Q: What does r2SCAN give for Hg11Cd12FeO24 [C2/m]?
A: The heat of formation is -0.87 eV/atom.